Simulation summary

SrCa2PN (Cc) was studied in r2SCAN, for one domain at 0 K, where its magnitude of the longitudinal piezoelectric coefficient d33 along c equals 22.1 pC/N.

Within r2SCAN+rVV10, YOBr3 (P2_1) is found to have a magnetization M of 0.0 μB per atom.

Within DFT (r2SCAN), Cu4TiTe4 (P-43m) is found to have a magnetization M of 0.0 μB per atom.

Y2MgGa2 (P4/mbm) was studied in rev-vdW-DF2, where its E_form equals -0.6 eV/atom.